{"formula": "Rh3MoZr2", "sg": "R-3m, no. 166", "case": "biaxial ε∥ = +3%, (0001) plane", "xc": "DFT-PBE", "strain perpendicular to the (0001) plane [%]": -2.218}
{"formula": "GeSi7", "sg": "R3m", "case": "-3% biaxial strain in the (0001) plane", "xc": "DFT (LDA)", "strain perpendicular to the (0001) plane [%]": 1.432}
{"formula": "InBP2", "sg": "R3m", "case": "-2.4% biaxial strain in the (0001) plane", "xc": "DFT-PBE", "strain perpendicular to the (0001) plane [%]": 1.181}
{"formula": "GaIn3Te2Se2", "sg": "P3m1, no. 156", "case": "biaxial ε∥ = +1.5%, (0001) plane", "xc": "PBE+D3(BJ)", "strain perpendicular to the (0001) plane [%]": -1.299}
{"formula": "NbSi6C7", "sg": "R3m, no. 160", "case": "biaxial ε∥ = -1%, (0001) plane", "xc": "DFT-r2SCAN", "strain perpendicular to the (0001) plane [%]": 0.284}
{"formula": "ScGe2SbS5", "sg": "P3m1", "case": "-1% biaxial strain in the (0001) plane", "xc": "rev-vdW-DF2", "strain perpendicular to the (0001) plane [%]": 0.708}
{"formula": "hexagonal Li3P", "case": "biaxial ε∥ = +3%, (0001) plane", "xc": "DFT-PBEsol", "strain perpendicular to the (0001) plane [%]": -0.178}
{"formula": "CoFe5", "sg": "P-3m1, no. 164", "case": "biaxial ε∥ = -0.8%, (0001) plane", "xc": "DFT-PBE", "strain perpendicular to the (0001) plane [%]": 0.232}
{"formula": "ordered W0.5Mo0.5O2", "sg": "P-6m2, no. 187", "case": "biaxial ε∥ = -1%, (0001) plane", "xc": "PBE+D3(BJ)", "strain perpendicular to the (0001) plane [%]": 0.338}
{"formula": "Sc7Mg", "sg": "P-6m2, no. 187", "case": "biaxial ε∥ = +1.2%, (0001) plane", "xc": "DFT (LDA)", "strain perpendicular to the (0001) plane [%]": -0.691}
{"formula": "ordered CdSe0.2Te0.8", "sg": "R3m, no. 160", "case": "biaxial ε∥ = -1.6%, (0001) plane", "xc": "DFT-PBEsol", "strain perpendicular to the (0001) plane [%]": 1.380}
{"formula": "YGe2InTe5", "sg": "P3m1, no. 156", "case": "biaxial ε∥ = -1%, (0001) plane", "xc": "rev-vdW-DF2", "strain perpendicular to the (0001) plane [%]": 0.810}
{"formula": "Ti2MnCdO6", "sg": "R3, no. 146", "case": "biaxial ε∥ = -0.75%, (0001) plane", "xc": "DFT-PBE", "strain perpendicular to the (0001) plane [%]": 0.674}
{"formula": "InGaSSe", "sg": "P-3m1", "case": "+3.6% biaxial strain in the (0001) plane", "xc": "PBE+D3(BJ)", "strain perpendicular to the (0001) plane [%]": -2.379}
{"formula": "Cd4ZnO5", "sg": "R-3m", "case": "-0.8% biaxial strain in the (0001) plane", "xc": "DFT-PBEsol", "strain perpendicular to the (0001) plane [%]": 0.835}
{"formula": "Ga2InAlS6", "sg": "R3, no. 146", "case": "biaxial ε∥ = +1.2%, (0001) plane", "xc": "DFT-PBEsol", "strain perpendicular to the (0001) plane [%]": -0.909}
{"formula": "TaCrS2Se2", "sg": "P3m1, no. 156", "case": "biaxial ε∥ = -0.75%, (0001) plane", "xc": "rev-vdW-DF2", "strain perpendicular to the (0001) plane [%]": 0.307}
{"formula": "AlZn", "sg": "R-3m, no. 166", "case": "biaxial ε∥ = +1%, (0001) plane", "xc": "DFT-PBE", "strain perpendicular to the (0001) plane [%]": -1.209}
{"formula": "TaMoSe2Te2", "sg": "P-6m2", "case": "+2.4% biaxial strain in the (0001) plane", "xc": "rev-vdW-DF2", "strain perpendicular to the (0001) plane [%]": -1.446}
{"formula": "WMo3S4Se4", "sg": "P3m1", "case": "-1% biaxial strain in the (0001) plane", "xc": "r2SCAN+D3(BJ)", "strain perpendicular to the (0001) plane [%]": 0.409}
{"formula": "hexagonal CdTe", "case": "biaxial ε∥ = +3%, (0001) plane", "xc": "DFT-PBE", "strain perpendicular to the (0001) plane [%]": -2.092}
{"formula": "α-quartz SiO2", "sg": "P3221", "case": "-3% biaxial strain in the (0001) plane", "xc": "DFT-PBEsol", "strain perpendicular to the (0001) plane [%]": 0.619}
{"formula": "cinnabar-type HgSe", "sg": "P3221", "case": "-0.5% biaxial strain in the (0001) plane", "xc": "PBE+D3(BJ)", "strain perpendicular to the (0001) plane [%]": 0.425}
{"formula": "Ga2InAl2N5", "sg": "R3m", "case": "+2% biaxial strain in the (0001) plane", "xc": "DFT (LDA)", "strain perpendicular to the (0001) plane [%]": -0.679}